Computed values

pristine W(110), bis(cyclopentadienyl)dimethylhafnium adsorbed on a full inhibitor layer of (dimethylamino)trimethylsilane (bound by SiMe3(NMe2) → SiC5H14N* + ½ H2; 2.0 per nm²), less one molecule per cell,, surface cell area 1.48 nm²; r²SCAN+rVV10 (remark: not checked against measurements); molecular adsorption energy (negative if bound): -1.90 eV
two-atom system of uncharged Be and Ne in free space, spin-polarized (unrestricted), lowest state found; scalar-relativistic r²SCAN; twice the total spin projection (2S_z) at 0.05 Å: 2; twice the total spin projection (2S_z) at 0.07 Å: 0.00; twice the total spin projection (2S_z) at 0.1 Å: 0.00; twice the total spin projection (2S_z) at 0.125 Å: 0.00; twice the total spin projection (2S_z) at 0.15 Å: 0.00; twice the total spin projection (2S_z) at 0.2 Å: 2
CHCHCHCHCH(ads) → CHCHCHCCH(ads) + H(ads) on CoSi(100) with mixed Co/Si termination; optB88-vdW//rev-vdW-DF2 (remark: not checked against measurements); ΔE of reaction with adsorbates at infinite separation: 0.64 eV
InGaZnO4 (R3m) with Y on 6.25% of the Ga sites (7.7×10²⁰ cm⁻³), crystal with Ga and Zn in separate layers, periodic array of neutral dopants, at the undoped r2SCAN lattice, no spin-orbit coupling; r2SCAN meta-GGA (remark: the same calculation in HSE06 missed its lab check); calculated bandgap shift upon doping, measured between the host-like band edges: 0.071 eV
(110)-oriented silicon with hydrogen surface termination outside the reaction site, band of the Si-Si stretch of SiH3 bonded to Si (mixed with the motion of the slab's own bonds; Si-Si stretch of SiH2 bonded to two Si; one mode per cell) at the reacting site after the step Si2H6(g) → Si2H5* + H* (at two bonded surface atoms (bare Si and bare Si)), 1.3 nm² surface cell; DFT (PBEsol) (remark: the product may have lower forms); d_avg of the bonds involved in the stretching mode: 2.341 Å
gas-phase ion-pair formation e⁻ + Mo(O)Et → MoO⁻ + C2H5⁺ + e⁻; PBE0-D3(BJ)//ωB97X-D3(BJ) (remark: not checked against measurements; a ground state's spin is unsure); minimum energy thermochemically required for the reaction at 0 K: 9.88 eV
Ca-Ti co-doped wurtzite AlN with 8.33% Ca and 8.33% Ti on the cation sites, fully relaxed Al40Ca4Ti4N48 supercell, one special quasi-random structure; r²SCAN+rVV10 (remark: this method missed its lab check); square of the thickness-mode electromechanical coupling factor kt: 8.6 %
the aqueous equilibrium [Cr(NH3)3(H2O)3]³⁺ + NH3 ⇌ [Cr(NH3)4(H2O)2]³⁺ + H2O; ωB97M-V/C-PCM//B3LYP-D4 with no outer waters (remark: the same calculation in ωB97M-V/SMD missed its lab check); common logarithm of the equilibrium binding constant at 25 °C: 7.0